Computed values

| Formula | Symmetry | System | Theory | Strain energy Es [meV atom⁻¹] | Applied uniaxial stress (σ > 0 for tension) [GPa] |
|---|---|---|---|---|---|
| In5As4Sb | R3m | +1.5% uniaxial strain along [11-20] | DFT-LDA | 1.236 | 0.978 |
| V-Ni compound V3Ni2 | I4/mmm | +1% uniaxial strain along [001] | MEAM (force field) | 1.013 | 2.572 |